Simulation summary

TiW5N6 in #12 | MS2 | electronic DOS in a window of about ±0.4 eV centered on the Fermi energy 0.401 states/eV per atom
NaGaO2 in #156, fixed CuGaO2 cell | HSE06 | calculated Eg (direct) 1.894 eV